Computed values

compound  space group  case  functional  remark  result  experimental value
Sr3Fe2PbO9  P-3m1  -  PBEsol  doubtful: it relaxed to a cell whose proportions differ from the given one's by over 8%  bulk elastic modulus 78 GPa  -
monoclinic Ru<sub>5</sub>Ge  P2/m, monoclinic  under uniaxial strain of -1% in the [010] direction  PBEsol  doubtful: it relaxed to a cell whose proportions differ from the given one's by over 8%  min. optical phonon freq. at Γ (imag. as negative) 63.80 cm^-1  -
hexagonal NbPdSi  P6<sub>3</sub>/mmc, hexagonal  -  HSE06  -  computed bandgap energy 0.00 eV  -
orthorhombic ordered HgS<sub>0.25</sub>Te<sub>0.75</sub>  Amm2, orthorhombic  -  HISS+SOC  -  mean atomic volume 31.9 Å^3/atom  -
LaBiFe2O6  R32  -  PBEsol+SOC  -  magnetic moment per atom 0.75 μB/atom  -
Na2BeGeSe4  I-4  -  r2SCAN  -  harmonic mean of the directional hole effective masses 0.530 m0  -
PbGeSn2S3Se  Pm  -  SOGGA  -  highest zone-center phonon frequency of the computed cell 231.4 cm^-1; ΔH<sub>mix</sub> relative to Pb<sub>2</sub>Sn<sub>2</sub>S<sub>3</sub>Se (Pm) and Ge<sub>2</sub>Sn<sub>2</sub>S<sub>3</sub>Se (Pm) 20.39 meV per atom  -
RhNaF6  R-3  -  CHGNet 0.3.0 (machine-learned potential)  -  min. optical phonon freq. at Γ (imag. as negative) 58.66 cm^-1  -
monoclinic YScAg<sub>4</sub>  C2/m, monoclinic  -  r2SCAN  -  mean atomic volume 19.9 Å^3/atom  -
tetragonal LaPtIn<sub>3</sub>  I4mm, tetragonal  -2% (001) biaxial strain  PBEsol  without LO-TO splitting  highest-frequency Γ mode without LO–TO splitting 192 cm^-1  -
Ru3AgNi2  P3m1  -  PBEsol  -  bulk elastic modulus 238 GPa  -
In2Al3GaAs4Sb2  Cm  -  HSE06  -  electron effective mass 0.08 m0  -
15R-SiC  R3m  at 15 GPa  LDA  -  computed smallest direct gap 3.227 eV  SiC (cubic, F-43m) at ambient pressure: smallest direct gap 6.0 eV (300 K)
Al3GaP2Bi2  C2  -  PBEsol  -  harmonic mean of the directional hole effective masses 0.146 m0; VRH shear modulus G 33.06 GPa; VRH Young's modulus 84.09 GPa; highest zone-center phonon frequency of the computed cell 417.7 cm^-1; ΔH<sub>mix</sub> relative to Al<sub>2</sub>PBi (I-42d) and Ga<sub>2</sub>PBi (I-42d) 2.664 meV per atom; ν<sub>VRH</sub> 0.272  -
tetragonal MnCr<sub>7</sub>  I4/mmm, tetragonal  -  r2SCAN  doubtful  D(E) averaged from about 0.2 eV below to about 0.2 eV above E<sub>F</sub> 0.375 states/eV per atom; near-E<sub>F</sub> spin polarization 55.10 %; maximum local spin moment 3.523 μ_B  -
Pd3CuGa2  P4/mmm  -  HSE06  -  computed bandgap energy 0.00 eV  -
tetragonal Ba<sub>4</sub>Ge<sub>3</sub>O<sub>10</sub>  I4/mmm, tetragonal  under uniaxial strain of +1.5% in the [110] direction  HSE06  -  min. optical phonon freq. at Γ (imag. as negative) 64.49 cm^-1  -
tetragonal ordered Nb<sub>0.25</sub>Ta<sub>0.75</sub>  P4/mmm, tetragonal  -  LDA  -  mean atomic volume 17.2 Å^3/atom  -
rhombohedral ordered GaAs<sub>0.75</sub>Sb<sub>0.25</sub>  R3m, rhombohedral  -  MACE-MPA-0 (machine-learned potential)  without LO-TO splitting  highest-frequency Γ mode without LO–TO splitting 241 cm^-1  -
BiAsSeTe2  P2/m  -  rVV10  -  mean atomic volume 31.2 Å^3/atom  -
orthorhombic W<sub>3</sub>VCN  Imm2, orthorhombic  -  MS-PBEl  -  D(E) averaged from about 0.2 eV below to about 0.2 eV above E<sub>F</sub> 0.383 states/eV per atom  -
cubic ZnPtSn  F-43m, cubic  -  PET-MAD-S 1.6 (machine-learned potential)  -  mean atomic volume 19.6 Å^3/atom  -
rhombohedral Li<sub>3</sub>MoO<sub>3</sub>F<sub>3</sub>  R3, rhombohedral  6 GPa  HSE06+BSE  -  exciton binding energy (lowest direct state) 2.810 eV; lowest bright exciton energy 4.193 eV; BSE refractive index at 589 nm 1.828  -
tetragonal ZrV<sub>3</sub>N<sub>4</sub>  I4/mmm, tetragonal  -  LDA  -  D(E) averaged from about 0.2 eV below to about 0.2 eV above E<sub>F</sub> 0.869 states/eV per atom  -
RuAsSe  P21/c  -  r2SCAN  without LO-TO splitting  highest-frequency Γ mode without LO–TO splitting 305 cm^-1  -
monoclinic TiMoGe<sub>4</sub>  C2/m, monoclinic  lattice parameters set to VMoGe<sub>4</sub> values  HSE06  -  computed bandgap energy 0.00 eV  -
hexagonal BaAuO<sub>2</sub>  P6<sub>3</sub>/mmc, hexagonal  -  MACE-MPA-0 (machine-learned potential)  -  second-order elastic constant C<sub>44</sub> 7.22 GPa; ν<sub>VRH</sub> 0.359; polycrystalline longitudinal elastic wave velocity v<sub>l</sub> 3.024 km s⁻¹; transverse wave speed c<sub>T</sub> in a polycrystalline solid 1.417 km s⁻¹; Debye characteristic temperature from elastic data 164.8 K  -
tetragonal La<sub>2</sub>Hf<sub>2</sub>O<sub>5</sub>Se<sub>2</sub>  I4/mmm, tetragonal  -  vdW-DF-C09  -  electron effective mass 0.64 m0  -
orthorhombic germanium selenide  -  -  r2SCAN+rVV10  -  heat of formation -0.21 eV/atom  formation enthalpy -50.3 kJ/mol, or -0.261 eV/atom (298.15 K, fluorine combustion calorimetry)
orthorhombic NiSbSe  Pmn2<sub>1</sub>, orthorhombic  -  r2SCAN-L  doubtful: it includes the strain energy of another functional's geometry  heat of formation -0.30 eV/atom  -
tetragonal KRbSr<sub>2</sub>Bi<sub>2</sub>  P4mm, tetragonal  -  SG4  -  mean atomic volume 46.0 Å^3/atom  -
tetragonal LaPd<sub>5</sub>Al<sub>2</sub>  I4/mmm, tetragonal  -  PET-OMat-S (machine-learned potential)  -  VRH shear modulus G 39.89 GPa; VRH Young's modulus 107.4 GPa; second-order elastic constant C<sub>11</sub> 168.5 GPa; second-order elastic constant C<sub>12</sub> 84.63 GPa; second-order elastic constant C<sub>13</sub> 96.22 GPa; second-order elastic constant C<sub>33</sub> 159.6 GPa  -